At the AM05 level, Ti (Fm-3m) shows a density of states within about 0.2 eV of the Fermi energy of 1.645 states/eV per atom, an average band velocity magnitude at EF of 3.553 10⁵ m/s, a Hill shear modulus of 38.33 GPa, a VRH Young's modulus of 103.3 GPa, a c11 of 138.7 GPa and a c12 of 99.50 GPa. When Ti (P63/mmc) is measured, the shear modulus is 43.8 GPa (293 K, isotropic aggregate) and the Young's modulus is 110 GPa (annealed). At the r²SCAN level, HfSi4CGe4 (R3m) (at 5 GPa) shows a density of states within about 0.2 eV of the Fermi energy of 0.439 states/eV per atom. According to GGA-PBE, monoclinic MnCoTe2S2 (Pm) (+1.2% (001) biaxial strain) (remark: doubtful) has a density of states within about 0.2 eV of the Fermi energy of 0.676 states/eV per atom, a DOS spin polarization near EF of 20.07 %, a largest single-site spin moment (m_max) of 2.447 Bohr magnetons, an elastic strain energy of 2.169 meV per atom and a mean in-plane normal stress in the tension-positive convention of 1.535 GPa. According to GGA-PBEsol, InAlGe (P63/mmc) (at 4 GPa) (remark: doubtful) has a density of states within about 0.2 eV of the Fermi energy of 0.426 states/eV per atom. According to GGA-PBEsol, In3AuSn (Cm) has a density of states within about 0.2 eV of the Fermi energy of 0.408 states/eV per atom. According to BLYP, trigonal TiSn (P-3m1) has a density of states within about 0.2 eV of the Fermi energy of 1.025 states/eV per atom, an average band velocity magnitude at EF of 2.346 10⁵ m/s, a DOS spin polarization near EF of -29.04 % and a largest single-site spin moment (m_max) of 0.793 Bohr magnetons. According to GGA-PBE, orthorhombic ordered W0.5Mo0.5 (Cmmm) has a density of states within about 0.2 eV of the Fermi energy of 0.532 states/eV per atom and an average band velocity magnitude at EF of 7.751 10⁵ m/s. According to DFT-LDA, rhombohedral InAlPBi (R3m) (-1.5% (0001) biaxial strain) (remark: doubtful) has a density of states within about 0.2 eV of the Fermi energy of 0.020 states/eV per atom. According to r²SCAN+rVV10, tetragonal Sr2BiTaO6 (P4/mmm) has a density of states within about 0.2 eV of the Fermi energy of 0.088 states/eV per atom. At the GGA-PBE level, Ni2GeSi (Pmc21) (-0.5% biaxial strain in the (100) plane) shows a density of states within about 0.2 eV of the Fermi energy of 0.296 states/eV per atom, an elastic strain energy of 0.192 meV per atom and a mean in-plane normal stress in the tension-positive convention of -0.713 GPa. At the vdW-DF-C09 level, NbVNi6 (C2/m) (+1% uniaxial strain along [001]) shows a density of states within about 0.2 eV of the Fermi energy of 0.536 states/eV per atom, an elastic strain energy of 0.714 meV per atom and a stress along the uniaxial loading direction (positive for tension) of 1.833 GPa. At the DFT-LDA level, hexagonal ZrSe (P63/mmc) (same cell size and shape as ZrTe) shows a density of states within about 0.2 eV of the Fermi energy of 0.520 states/eV per atom. According to GGA-PBE, CdI2-type FeCl2 (same cell size and shape as FeBr2) has a density of states within about 0.2 eV of the Fermi energy of 1.046 states/eV per atom, an average band velocity magnitude at EF of 1.163 10⁵ m/s, a DOS spin polarization near EF of -100 % and a largest single-site spin moment (m_max) of 3.560 Bohr magnetons. In experiments on unstrained FeCl2 (CdCl2 type, R-3m), the ordered moment is 4.5 μB (for Fe, extrapolated to 0 K). According to DFT-LDA, tetragonal RbAsTe2 (P4/mbm) (same cell size and shape as KAsTe2) has a density of states within about 0.2 eV of the Fermi energy of 0.664 states/eV per atom. At the GGA-PBEsol level, monoclinic Mo2PtNiSi4 (Pm) shows a density of states within about 0.2 eV of the Fermi energy of 0.323 states/eV per atom. At the r²SCAN level, monoclinic Pt3NiGeSi3 (Pm) (at 16 GPa) shows a density of states within about 0.2 eV of the Fermi energy of 0.225 states/eV per atom. At the GGA-PBE level, Hg2SSe (R-3m) shows a density of states within about 0.2 eV of the Fermi energy of 0.486 states/eV per atom, an average band velocity magnitude at EF of 5.382 10⁵ m/s, a Hill shear modulus of 16.68 GPa, a VRH Young's modulus of 45.88 GPa, a c11 of 85.70 GPa and a c12 of 50.59 GPa. At the r²SCAN level, monoclinic TiIrSi2 (P21/m) (+1% (001) biaxial strain) shows a density of states within about 0.2 eV of the Fermi energy of 0.461 states/eV per atom, an elastic strain energy of 2.117 meV per atom and a mean in-plane normal stress in the tension-positive convention of 2.538 GPa. According to r²SCAN, orthorhombic ordered Ta0.5Nb0.5O2 (Cmmm) has a density of states within about 0.2 eV of the Fermi energy of 0.454 states/eV per atom. According to GGA-PBEsol, tetragonal NiAuAl (I-4m2) has a density of states within about 0.2 eV of the Fermi energy of 0.576 states/eV per atom and an average band velocity magnitude at EF of 6.330 10⁵ m/s. According to RPBE, orthorhombic Mo2RhPt (Pmm2) (+0.8% (100) biaxial strain) has a density of states within about 0.2 eV of the Fermi energy of 0.893 states/eV per atom. According to rVV10, orthorhombic CoPbH3 (Cmcm) (-1.2% (010) biaxial strain) has a density of states within about 0.2 eV of the Fermi energy of 0.467 states/eV per atom, an elastic strain energy of 1.484 meV per atom and a mean in-plane normal stress in the tension-positive convention of -1.685 GPa. At the GGA-PBEsol level, NiAs-type NiSb shows a density of states within about 0.2 eV of the Fermi energy of 0.514 states/eV per atom, an average band velocity magnitude at EF of 6.678 10⁵ m/s and a melting point of 1298 K. In the lab, it shows a melting point of 1158 °C. At the WC level, rhombohedral IrNiSi4 (R-3m) (at 2.5 GPa) shows a density of states within about 0.2 eV of the Fermi energy of 0.215 states/eV per atom.